First-principles data

[DFT (LDA)] ordered WS₀.₅Se₁.₅ in Pmn2₁ (remark: doubtful): electron effective mass = 0.45 electron masses
[vdW-DF2] Sr₂BiTaO₆ in Pmm2, P = 2 GPa: electron effective mass = 1.70 electron masses
[DFT-PBE] SnS2 in Fd-3m, +2.25% biaxial strain in the (001) plane: electron effective mass = 0.46 electron masses
[DFT-r2SCAN] rutile (titania), under biaxial strain of -1% in the (001) plane (remark: doubtful): electron effective mass = 0.88 electron masses; vs experimental value: unstrained TiO2 (anatase, I41/amd): electron mass 1 m_e (approximate)
[DFT (LDA)] WMoSe₂Te₂ in P6̄m2, under biaxial strain of -2.4% in the (0001) plane: electron effective mass = 0.36 electron masses
[PBE+D3(BJ)] Ge3Sn3N8 in R-3m: electron effective mass = 0.13 electron masses
[DFT-PBEsol] CdZnSSe in Pmm2, P = 1 GPa: electron effective mass = 0.10 electron masses
[PBEsol+D3] In₄Ga₄SSe₇ in P3m1, under biaxial strain of +0.75% in the (0001) plane: electron effective mass = 0.10 electron masses